HSE06 band edges on the r2SCAN+rVV10 line-up run on a shorted capacitor of wurtzite Zn0.67Mg0.33O (0001) between C-ended TaC(111) electrodes, 8 cation planes thick, ordered alloy with zigzag chains of the rarer cation, rock-salt TaC strained to fit the film, abrupt single-domain model (remark: this method missed its lab check; a band edge is near the Fermi level in r2SCAN+rVV10, so carriers may spill into the film) finished: electron barrier (interface that the polarization points away from) = -0.40 eV, electron barrier (interface that the polarization points toward) = 1.55 eV, hole barrier (interface that the polarization points away from) = 3.83 eV, hole barrier (interface that the polarization points toward) = 1.87 eV
r2SCAN+rVV10 run on a shorted capacitor of wurtzite Al0.67Sc0.33N (0001) between Mo(110) electrodes, 8 cation planes thick, ordered alloy with zigzag chains of the rarer cation, bcc Mo strained to fit the film, abrupt single-domain model, with Ru in place of the metal of the electrode's first plane at its top interface, polarized away from the top interface (remark: the same calculation in HSE06 missed its lab check; an electrode reconstructed) finished: electron barrier (interface that the polarization points away from) = 1.59 eV, electron barrier (interface that the polarization points toward) = 1.36 eV, hole barrier (interface that the polarization points away from) = 1.66 eV, hole barrier (interface that the polarization points toward) = 1.89 eV
PBEsol on r2SCAN+rVV10 geometries run on a shorted capacitor of wurtzite Al0.67Sc0.33N (0001) between Pt(111) electrodes, 8 cation planes thick, ordered alloy with zigzag chains of the rarer cation, fcc Pt strained to fit the film, abrupt single-domain model, with Ta in place of the metal of the electrode's first plane at its top interface, polarized away from the top interface (remark: the same calculation in HSE06 missed its lab check; an electrode reconstructed) finished: electron barrier (interface that the polarization points away from) = 0.59 eV, electron barrier (interface that the polarization points toward) = 1.94 eV, hole barrier (interface that the polarization points away from) = 2.33 eV, hole barrier (interface that the polarization points toward) = 0.97 eV
LDA on r2SCAN+rVV10 geometries run on short-circuited TiN(111)/Pca2_1-Hf₀.₅Zr₀.₅O₂(001)/TiN(111) heterostructure with each electrode terminated by its Ti plane, thickness 8 cation planes, ordered alloy, NaCl-type TiN strained to the film, abrupt single-domain model, cubic fluorite as the polarization reference, top interface with 1/6 additional O per outermost cation, polarization up (toward the top) (remark: the same calculation in HSE06 missed its lab check; sensitive to spin) finished: electron barrier (interface that the polarization points away from) = 0.77 eV, electron barrier (interface that the polarization points toward) = 0.60 eV
LDA on r2SCAN+rVV10 geometries run on a shorted capacitor of polar (Pca21) Hf0.5Zr0.5O2 (001) between W(110) electrodes, 8 cation planes thick, ordered alloy, bcc W strained to fit the film, abrupt single-domain model, polarization counted from cubic fluorite, with V in place of all the outermost cations and 1/2 O added for each outermost cation at its top interface, polarized toward the top interface (remark: the same calculation in HSE06 missed its lab check; sensitive to spin) finished: electron barrier (interface that the polarization points away from) = 1.29 eV, electron barrier (interface that the polarization points toward) = 2.16 eV, hole barrier (interface that the polarization points away from) = 2.72 eV, hole barrier (interface that the polarization points toward) = 1.85 eV
PBEsol on r2SCAN+rVV10 geometries run on MFM capacitor at V = 0 (film: Pca21 HfO₂ (001), both electrodes: Mo (110)), 8 cation planes thick, bcc Mo strained to fit the film, abrupt single-domain model, polarization counted from cubic fluorite, with 1 O removed for each outermost cation at its top interface, polarized toward the top interface (remark: the same calculation in HSE06 missed its lab check) finished: electron barrier (interface that the polarization points away from) = 1.46 eV, electron barrier (interface that the polarization points toward) = 0.53 eV, hole barrier (interface that the polarization points away from) = 2.87 eV, hole barrier (interface that the polarization points toward) = 3.80 eV
PBEsol with a finer k-mesh on r2SCAN+rVV10 geometries run on a shorted capacitor of polar (Pca21) HfO2 (001) between W(110) electrodes, 8 cation planes thick, bcc W strained to fit the film, abrupt single-domain model, polarization counted from cubic fluorite, with 1 O added for each outermost cation at its top interface, polarized toward the top interface (remark: the same calculation in HSE06 missed its lab check) finished: electron barrier (interface that the polarization points away from) = 1.52 eV, electron barrier (interface that the polarization points toward) = 1.53 eV, hole barrier (interface that the polarization points away from) = 2.84 eV, hole barrier (interface that the polarization points toward) = 2.84 eV
LDA on r2SCAN+rVV10 geometries run on a shorted capacitor of polar (Pca21) ZrO2 (111) between Cr(111) electrodes, 6 cation planes thick, bcc Cr strained to fit the film, abrupt single-domain model, polarization counted from cubic fluorite (remark: the same calculation in HSE06 missed its lab check; the electrode is strained by up to 6.5%; an electrode reconstructed; sensitive to spin) finished: electron barrier (interface that the polarization points away from) = 0.75 eV, electron barrier (interface that the polarization points toward) = 1.07 eV, hole barrier (interface that the polarization points away from) = 3.04 eV, hole barrier (interface that the polarization points toward) = 2.73 eV
HSE06 band edges on the r2SCAN+rVV10 line-up run on a shorted capacitor of monoclinic (P21/c) Hf0.5Zr0.5O2 (001) between Ta-ended TaN(111) electrodes, 8 cation planes thick, ordered alloy, clamped to the polar phase's lattice, twofold axis a along the polar phase's long axis, rock-salt TaN strained to fit the film, abrupt single-domain model (remark: this method missed its lab check) finished: electron barrier (mean of both interfaces) = 0.83 eV, hole barrier (mean of both interfaces) = 4.63 eV
PBEsol on r2SCAN+rVV10 geometries run on MFM capacitor of tetragonal (P4mm) PbTiO₃ (001) with its Ru-terminated RuAl(001) top and bottom electrodes shorted, 16 cation-plane slab terminated by TiO₂ at the bottom and PbO at the top, RuAl electrodes (CsCl structure type) strained in-plane to the film, abrupt interfaces, single domain, P up (away from the bottom interface) (remark: the same calculation in HSE06 missed its lab check; the electrode is strained by up to 8.0%) finished: electron barrier (interface that the polarization points away from) = 0.59 eV, electron barrier (interface that the polarization points toward) = 0.40 eV, hole barrier (interface that the polarization points away from) = 1.10 eV, hole barrier (interface that the polarization points toward) = 1.29 eV
r2SCAN+rVV10 run on hexagonal wurtzite Zn₀.₆₇Mg₀.₃₃O(0001) slab between the Zr-terminated (111) surfaces of two ZrN electrodes shorted together, t = 8 cation layers, cation-ordered alloy (minority species in zigzag chains), ZrN (B1) strained to lattice-match the film, monodomain state (remark: the same calculation in HSE06 missed its lab check; an interface reacted; carriers spilled into the film in r2SCAN+rVV10, so barriers and fields reflect a pinned band edge, not the interface) finished: electron barrier (interface that the polarization points away from) = -0.09 eV, electron barrier (interface that the polarization points toward) = -0.92 eV, hole barrier (interface that the polarization points away from) = 2.23 eV, hole barrier (interface that the polarization points toward) = 3.06 eV
HSE06 band edges on the r2SCAN+rVV10 line-up run on tetragonal P4mm BaTiO₃ (001) grown on a SrO-terminated SrRuO₃(001) bottom electrode and capped with a Pt(001) top electrode, in short circuit, TiO₂-ended film 17 cation planes thick, cubic perovskite SrRuO₃ and fcc Pt in-plane matched to the film, abrupt single-domain, down-polarized state reached by spontaneous switching from up (remark: this method missed its lab check; sensitive to spin; a band edge is near the Fermi level in r2SCAN+rVV10, so carriers may spill into the film) finished: electron barrier (interface that the polarization points away from) = 0.78 eV, electron barrier (interface that the polarization points toward) = 0.60 eV, hole barrier (interface that the polarization points away from) = 2.55 eV, hole barrier (interface that the polarization points toward) = 2.73 eV
PBEsol with a finer k-mesh on r2SCAN+rVV10 geometries run on (0001)-oriented wurtzite Al₀.₈₆B₀.₁₄N between shorted (111)-oriented molybdenum electrodes, film thickness: 8 cation planes, alloy order: zigzag minority-cation chains, electrodes: bcc Mo strained to the film, interfaces: abrupt, single domain (remark: the same calculation in HSE06 missed its lab check) finished: electron barrier (interface that the polarization points away from) = 2.70 eV, electron barrier (interface that the polarization points toward) = 2.01 eV, hole barrier (interface that the polarization points away from) = 1.67 eV, hole barrier (interface that the polarization points toward) = 2.36 eV
PBEsol on r2SCAN+rVV10 geometries run on wurtzite GaN (0001) film sandwiched between short-circuited SrO-terminated SrVO₃(001) electrodes, film thickness 8 cation planes, cubic perovskite SrVO₃ electrodes strained to the film, sharp interfaces, single domain (remark: the same calculation in HSE06 missed its lab check; an electrode reconstructed; sensitive to spin; carriers spilled into the film in r2SCAN+rVV10, so barriers and fields reflect a pinned band edge, not the interface; in GaN, electron barriers came out too high and hole barriers too low) finished: electron barrier (interface that the polarization points away from) = 2.21 eV, electron barrier (interface that the polarization points toward) = -0.55 eV, hole barrier (interface that the polarization points away from) = -0.31 eV, hole barrier (interface that the polarization points toward) = 2.45 eV
r2SCAN+rVV10 run on tetragonal P4mm PbTiO₃ (001) grown on a SrO-terminated SrRuO₃(001) bottom electrode and capped with an Al(001) top electrode, in short circuit, TiO₂-ended film 17 cation planes thick, cubic perovskite SrRuO₃ and fcc Al in-plane matched to the film, abrupt single-domain, down-polarized state reached by spontaneous switching from up (remark: the same calculation in HSE06 missed its lab check; an electrode reconstructed; carriers spilled into the film in r2SCAN+rVV10, so barriers and fields reflect a pinned band edge, not the interface) finished: electron barrier (interface that the polarization points away from) = -0.14 eV, electron barrier (interface that the polarization points toward) = -0.13 eV, hole barrier (interface that the polarization points away from) = 2.13 eV, hole barrier (interface that the polarization points toward) = 2.13 eV
r2SCAN+rVV10 run on MFM capacitor at V = 0 (film: Pca21 Hf₀.₅Zr₀.₅O₂ (001), both electrodes: Ni (111)), film thickness 8 cation planes, chemically ordered alloy, face-centered cubic nickel strained in-plane to match the film, atomically sharp interfaces, single-domain state, P measured from cubic fluorite (remark: the same calculation in HSE06 missed its lab check) finished: electron barrier (interface that the polarization points away from) = 1.77 eV, electron barrier (interface that the polarization points toward) = 2.47 eV, hole barrier (interface that the polarization points away from) = 2.85 eV, hole barrier (interface that the polarization points toward) = 2.15 eV
self-consistent HSE06 on r2SCAN+rVV10 geometries run on tetragonal P4mm BaTiO₃(001) ferroelectric capacitor with Ag(001) electrodes under short-circuit boundary conditions, 17 cation planes thick, BaO-terminated, fcc Ag electrodes strained to the film, abrupt single-domain model (remark: the same calculation in HSE06 missed its lab check; sensitive to the k-mesh; a hybrid is unreliable in the metal) finished: electron barrier (interface that the polarization points away from) = 1.82 eV, electron barrier (interface that the polarization points toward) = 0.97 eV, hole barrier (interface that the polarization points away from) = 1.49 eV, hole barrier (interface that the polarization points toward) = 2.34 eV
PBEsol on r2SCAN+rVV10 geometries run on MFM capacitor at V = 0 (film: Pca21 Hf₀.₅Zr₀.₅O₂ (001), both electrodes: Mo (110)), 8 cation layers thick, ordered alloy under +1% biaxial strain, bcc Mo strained to match the film, abrupt interfaces, single domain, polarization relative to cubic fluorite (remark: the same calculation in HSE06 missed its lab check) finished: electron barrier (interface that the polarization points toward) = 1.10 eV
spin-polarized r2SCAN+rVV10 on geometries relaxed without spin run on short-circuited oxide capacitor of tetragonal PbTiO₃ (001) (P4mm) on SrRuO₃(001) and under SrVO₃(001), both electrodes with SrO termination, 17 cation planes thick, ending in TiO2, cubic perovskite SrRuO3 and cubic perovskite SrVO3 strained to fit the film, abrupt single-domain model, polarized away from the top interface, reached by spontaneous reversal from the opposite polarity (remark: the same calculation in HSE06 missed its lab check; carriers spilled into the film in r2SCAN+rVV10, so barriers and fields reflect a pinned band edge, not the interface) finished: electron barrier (interface that the polarization points away from) = 1.07 eV, electron barrier (interface that the polarization points toward) = -0.27 eV, hole barrier (interface that the polarization points away from) = 0.89 eV, hole barrier (interface that the polarization points toward) = 2.23 eV
LDA on r2SCAN+rVV10 geometries run on MFM capacitor at V = 0 (film: Pca21 HfO₂ (111), both electrodes: Ru (0001)), 6 cation planes thick, hcp Ru strained to fit the film, abrupt single-domain model, polarization counted from cubic fluorite, with 1/2 N added for each outermost cation at its top interface, polarized away from the top interface (remark: the same calculation in HSE06 missed its lab check) finished: electron barrier (interface that the polarization points away from) = 2.08 eV, electron barrier (interface that the polarization points toward) = 1.92 eV, hole barrier (interface that the polarization points away from) = 2.19 eV, hole barrier (interface that the polarization points toward) = 2.35 eV
HSE06 band edges on the r2SCAN+rVV10 line-up run on MFM capacitor of tetragonal (P4mm) PbZr₀.₅Ti₀.₅O₃ (001) with its Rh-terminated RhAl(001) top and bottom electrodes shorted, 17 cation planes thick, ending in (Zr,Ti)O2, ordered alloy, CsCl-type RhAl strained to fit the film, abrupt single-domain model (remark: this method missed its lab check; the electrode is strained by up to 5.2%; carriers spilled into the film in r2SCAN+rVV10, so barriers and fields reflect a pinned band edge, not the interface) finished: electron barrier (interface that the polarization points away from) = 1.63 eV, electron barrier (interface that the polarization points toward) = 0.16 eV, hole barrier (interface that the polarization points away from) = 1.93 eV, hole barrier (interface that the polarization points toward) = 3.40 eV
PBEsol on r2SCAN+rVV10 geometries run on short-circuited TiN(111)/Pca2_1-ZrO₂(001)/TiN(111) heterostructure with each electrode terminated by its Ti plane, abrupt monodomain MFM stack, ferroelectric of 10 cation layers, rs-TiN strained to its lattice, P with respect to cubic fluorite (remark: the same calculation in HSE06 missed its lab check; a band edge is near the Fermi level in r2SCAN+rVV10, so carriers may spill into the film; electrons in the film probably pin an interface's barrier) finished: electron barrier (interface that the polarization points away from) = 0.77 eV, electron barrier (interface that the polarization points toward) = 0.21 eV, hole barrier (interface that the polarization points away from) = 3.10 eV, hole barrier (interface that the polarization points toward) = 3.65 eV
TASK on r2SCAN+rVV10 geometries run on tetragonal P4mm PbZr₀.₅Ti₀.₅O₃(001) ferroelectric capacitor with Au(001) electrodes under short-circuit boundary conditions, 17 cation planes thick, ending in PbO, ordered alloy, fcc Au strained to fit the film, abrupt single-domain model (remark: the same calculation in HSE06 missed its lab check) finished: electron barrier (interface that the polarization points away from) = 2.58 eV, electron barrier (interface that the polarization points toward) = 1.22 eV, hole barrier (interface that the polarization points away from) = 0.84 eV, hole barrier (interface that the polarization points toward) = 2.21 eV
HSE06 band edges on the r2SCAN+rVV10 line-up run on (001)-oriented ferroelectric KNbO₃ film (P4mm) sandwiched between short-circuited VN(001) electrodes, 16 cation planes thick, ending in NbO2 below and KO above, rock-salt VN strained to fit the film, started as one domain, polarized toward the top interface, polarity named as it started (remark: this method missed its lab check; the film split into two opposed domains, so its polarization and field are only means; carriers spilled into the film in r2SCAN+rVV10, so barriers and fields reflect a pinned band edge, not the interface; rough, as the potential in the film isn't linear) finished: electron barrier (interface that the polarization points away from) = -0.11 eV, electron barrier (interface that the polarization points toward) = -0.46 eV, hole barrier (interface that the polarization points away from) = 2.96 eV, hole barrier (interface that the polarization points toward) = 3.31 eV
PBEsol on r2SCAN+rVV10 geometries run on (0001)-oriented wurtzite AlN between shorted (111)-oriented platinum electrodes, 8 cation planes thick, fcc Pt strained to fit the film, abrupt single-domain model, with 1/3 N removed for each outermost cation at its top interface, polarized away from the top interface (remark: the same calculation in HSE06 missed its lab check; an electrode reconstructed) finished: electron barrier (interface that the polarization points away from) = 2.43 eV, electron barrier (interface that the polarization points toward) = 2.91 eV, hole barrier (interface that the polarization points away from) = 1.80 eV, hole barrier (interface that the polarization points toward) = 1.32 eV
PBEsol with a finer k-mesh on r2SCAN+rVV10 geometries run on a shorted capacitor of polar (Pca21) ZrO2 (001) between Mo(110) electrodes, 8 cation planes thick, bcc Mo strained to fit the film, abrupt single-domain model, polarization counted from cubic fluorite, with 1/2 O removed and 1/2 N added for each outermost cation at its top interface, polarized away from the top interface (remark: the same calculation in HSE06 missed its lab check) finished: electron barrier (interface that the polarization points away from) = 1.06 eV, electron barrier (interface that the polarization points toward) = 1.16 eV, hole barrier (interface that the polarization points away from) = 2.78 eV, hole barrier (interface that the polarization points toward) = 2.67 eV
LDA on r2SCAN+rVV10 geometries run on a shorted capacitor of wurtzite AlN (0001) on Pt(111) and under Ti-ended TiN(111), 8 cation planes thick, fcc Pt and rock-salt TiN strained to fit the film, abrupt single-domain model, polarized away from the top interface (remark: the same calculation in HSE06 missed its lab check) finished: electron barrier (interface that the polarization points away from) = 1.95 eV, electron barrier (interface that the polarization points toward) = 3.07 eV, hole barrier (interface that the polarization points away from) = 2.41 eV, hole barrier (interface that the polarization points toward) = 1.29 eV
LDA on r2SCAN+rVV10 geometries run on MFM capacitor at 0 V (ferroelectric: Pca21 HfO₂ (111), both electrodes: Pd (111)), 6-cation-layer monodomain film, abrupt interfaces, face-centered cubic palladium strained to match, cubic fluorite as the polarization reference (remark: the same calculation in HSE06 missed its lab check) finished: electron barrier (interface that the polarization points away from) = 2.28 eV, electron barrier (interface that the polarization points toward) = 2.11 eV, hole barrier (interface that the polarization points away from) = 1.99 eV, hole barrier (interface that the polarization points toward) = 2.15 eV
HSE06 band edges on the r2SCAN+rVV10 line-up run on (0001)-oriented wurtzite ZnO between shorted (110)-oriented molybdenum electrodes, thickness 8 cation planes, bcc Mo lattice-matched to the film, single-domain (remark: this method missed its lab check; an interface reacted; carriers spilled into the film in r2SCAN+rVV10, so barriers and fields reflect a pinned band edge, not the interface) finished: electron barrier (interface that the polarization points away from) = -0.27 eV, electron barrier (interface that the polarization points toward) = -0.16 eV, hole barrier (interface that the polarization points away from) = 2.82 eV, hole barrier (interface that the polarization points toward) = 2.71 eV
PBEsol with a finer k-mesh on r2SCAN+rVV10 geometries run on a shorted capacitor of wurtzite Al0.67Sc0.33N (0001) on Ti-ended TiN(111) and under W(110), 8 cation planes thick, ordered alloy with zigzag chains of the rarer cation, rock-salt TiN and bcc W strained to fit the film, abrupt single-domain model, polarized toward the top interface (remark: the same calculation in HSE06 missed its lab check; the bottom electrode is strained by up to 5.6%) finished: electron barrier (interface that the polarization points away from) = 0.53 eV, electron barrier (interface that the polarization points toward) = 1.22 eV, hole barrier (interface that the polarization points away from) = 2.36 eV, hole barrier (interface that the polarization points toward) = 1.66 eV
HSE06 band edges on the r2SCAN+rVV10 line-up run on MFM capacitor at 0 V (ferroelectric: Pca21 Hf₀.₅Zr₀.₅O₂ (111), both electrodes: Pt (111)), 6 cation planes thick, ordered alloy, fcc Pt strained to fit the film, abrupt single-domain model, polarization counted from cubic fluorite, with Ta in place of all the outermost cations and 1/2 O added for each outermost cation at its top interface, polarized toward the top interface (remark: this method missed its lab check; an electrode reconstructed) finished: electron barrier (interface that the polarization points away from) = 2.69 eV, electron barrier (interface that the polarization points toward) = 2.41 eV, hole barrier (interface that the polarization points away from) = 3.05 eV, hole barrier (interface that the polarization points toward) = 3.33 eV